{"compound": "KCu9", "space_group": "P-3", "method": "r²SCAN+rVV10", "theoretical density [g cm⁻³]": 6.16, "decomposition energy ΔEd (compound minus competing phases) [meV/atom]": 81, "crystal binding energy relative to isolated atoms [eV/atom]": 3.73, "total density of states (TDOS) at EF [per eV per atom]": 0.31}
{"compound": "MgHf3Zn2Al18", "space_group": "Pmm2", "method": "r2SCAN", "theoretical density [g cm⁻³]": 4.94, "decomposition energy ΔEd (compound minus competing phases) [meV/atom]": 48, "crystal binding energy relative to isolated atoms [eV/atom]": 3.87, "total density of states (TDOS) at EF [per eV per atom]": 0.34}
{"compound": "CaLa2O3(CO3)", "space_group": "P-62m", "method": "r2SCAN", "total magnetic moment per atom [Bohr magnetons per atom]": 0.00}
{"compound": "Ca2Sc2O5", "space_group": "Pnma", "method": "HSE06", "calculated smallest direct band-gap energy Eg,dir [eV]": 5.33, "theoretical density [g cm⁻³]": 3.40, "decomposition energy ΔEd (compound minus competing phases) [meV/atom]": 71}
{"compound": "TiTa4Re4Os", "space_group": "R-3m", "system": "(10-17) surface", "method": "r2SCAN", "work function φ [eV]": 4.49}
{"compound": "RaCl2", "space_group": "Pnma", "method": "HSE06", "calculated smallest direct band-gap energy Eg,dir [eV]": 6.39}
{"compound": "YRh3", "space_group": "R-3m", "system": "(01-15) facet", "method": "r2SCAN", "work function φ [eV]": 3.96}
{"compound": "La6Ga2Ge", "space_group": "P-62m", "system": "(11-21) surface", "method": "r2SCAN", "surface energy [J/m²]": 0.82}
{"compound": "tetragonal Mo5Si3", "system": "(100) facet", "method": "r2SCAN", "surface energy [J/m²]": 2.55}
{"compound": "GdCuHg7Zn7Se8S8", "space_group": "Cm", "system": "(11-2) surface", "method": "r²SCAN+rVV10", "surface energy [J/m²]": 0.50}
{"compound": "claudetite II (As2O3)", "space_group": "P2_1/c", "system": "interstitial Ni atom", "method": "r²SCAN+rVV10, against HSE06's band edges", "donor ionisation energy (EC − ED) [eV]": 2.45, "acceptor transition level relative to the valence band maximum [eV]": 3.76, "depth of the defect's deepest level from the nearer band edge [eV]": 2.45}
{"compound": "AgCu2O4", "space_group": "C2/m", "method": "r2SCAN", "decomposition energy ΔEd (compound minus competing phases) [meV/atom]": 67, "total density of states (TDOS) at EF [per eV per atom]": 0.33}
{"compound": "cubic perovskite TlMgF3", "method": "r²SCAN+rVV10", "average volume per atom [Å3/atom]": 13.3}
{"compound": "Cu2Ta4O11", "space_group": "C2/c", "system": "(11-1) facet", "method": "r²SCAN+U", "surface energy [J/m²]": 1.14}
{"compound": "SrMgO2", "space_group": "Pnma", "system": "(001) facet", "method": "r2SCAN", "surface energy [J/m²]": 1.20}
{"compound": "Ra2CaH2O2", "space_group": "I4/mmm", "method": "HSE06", "heat of formation [eV/atom]": -1.69}
{"compound": "InCl", "space_group": "Pa-3", "method": "r²SCAN+rVV10", "theoretical density [g cm⁻³]": 4.53, "crystal binding energy relative to isolated atoms [eV/atom]": 2.94, "experiment": "InCl (P213): cohesive energy 2.95 eV per atom; InCl (phase not stated): density 4.19 g/cm³ (cubic)"}
{"compound": "BeGaSiN3", "space_group": "P2_1", "method": "r2SCAN", "average electron effective mass [m_0]": 0.39}
{"compound": "Pb5O8", "space_group": "R-3m", "method": "HSE06", "calculated smallest direct band-gap energy Eg,dir [eV]": 3.07, "calculated band-gap energy (incl. SOC) [eV]": 2.70, "theoretical density [g cm⁻³]": 7.49, "decomposition energy ΔEd (compound minus competing phases) [meV/atom]": 56, "experiment": "Pb5O8 (phase not stated): density 9.514 g/cm³ (tetragonal)"}
{"compound": "Pb2Sb3O9Br", "space_group": "P-3", "method": "r²SCAN+rVV10", "modulus of rigidity (G) [GPa]": 19, "Young's modulus of elasticity [GPa]": 51}
{"compound": "KTlLa2Se4", "space_group": "P2/m", "method": "r²SCAN+rVV10", "modulus of rigidity (G) [GPa]": 22, "Young's modulus of elasticity [GPa]": 55}
{"compound": "Al4GeSe2", "space_group": "R-3m", "method": "r2SCAN", "average volume per atom [Å3/atom]": 24.5}
{"compound": "Ag7CmTiV7O8F32", "space_group": "P1", "method": "r2SCAN", "remark": "the magnetic order is undecided", "maximum on-site magnetic moment [μB]": 6.36, "magnetisation μ0M [T]": 0.12, "energy of the lowest non-ferromagnetic order relative to the ferromagnetic state [meV per magnetic atom]": 0.0}
{"compound": "β-NaFeO2-type LiGaSe2", "system": "(120) facet", "method": "r²SCAN+rVV10", "surface energy [J/m²]": 0.53}
{"compound": "NH4TlGe2Cl6", "space_group": "Pc", "method": "r²SCAN+rVV10", "theoretical density [g cm⁻³]": 3.30, "decomposition energy ΔEd (compound minus competing phases) [meV/atom]": 9, "crystal binding energy relative to isolated atoms [eV/atom]": 3.22}
{"compound": "TbNi4B", "space_group": "P6/mmm", "system": "(11-22) facet, no spin", "method": "r2SCAN", "work function φ [eV]": 4.00}
{"compound": "G-phase Zr6Co16Ge7", "method": "r2SCAN", "average volume per atom [Å3/atom]": 13.4}
{"compound": "GaVI2Br", "space_group": "Pnma", "method": "r²SCAN+rVV10", "total magnetic moment per atom [Bohr magnetons per atom]": 0.00}
{"compound": "Heusler HoPd2Pb", "system": "(111) facet", "method": "r2SCAN", "surface energy [J/m²]": 1.15}
{"compound": "KHf2GeTe2", "space_group": "P6_3/mmc", "system": "face: (0 0 1)", "method": "r²SCAN+rVV10", "relative area of the {0001} form in the equilibrium morphology [%]": 34}
{"compound": "Sr3SnS", "space_group": "Pnma", "method": "r²SCAN+rVV10", "heat of formation [eV/atom]": -1.40}
{"compound": "Lu2HfSnS6", "space_group": "Fdd2", "method": "r²SCAN+rVV10", "K0 [GPa]": 53}